Simulation summary

monoclinic hafnia (No. 14), O vacancy neighboring a S substitutional on O, O sites with 3 Hf ligands, mean bond length 2.08 Å, and 3 Hf ligands, mean bond length 2.08 Å, net spin moment 1 μB when the charge is +3 and 0 μB when it is +2, metastable geometry at charge +2; DFT-r2SCAN (remark: it has rearranged away from the named sites; one charge is never the lowest (negative U); from an extrapolated curve; such values missed their lab check); lattice relaxation energy in charge state +3, starting from the relaxed structure of charge state +2 0.88 eV; Huang–Rhys S of the final charge state +3 after a vertical transition at the geometry of charge state +2 25
silanol-terminated SiO2 (α-cristobalite, (101) face) with 4.9 single ≡Si–OH sites per nm², N atom (in C2H7GaN; bonded to 2 H and Ga; accepting an H bond from O) of the adsorbed product of the step O-GaEt2* + NH3 → O-GaEt(NH2)* + C2H6 (earlier: GaEt3 binds at O-H and loses Et as C2H6), 0.61 nm⁻² coverage; r²SCAN on r²SCAN+rVV10 geometries (remark: the product may have lower forms); ground-state Bader charge of N -1.37 e; atoms-in-molecules (AIM) charge on N with the core vacancy present and its charge counted -1.26 e; gain in QTAIM electron population of the adsorbate due to the core hole (exaggerates the charge transfer) 0.18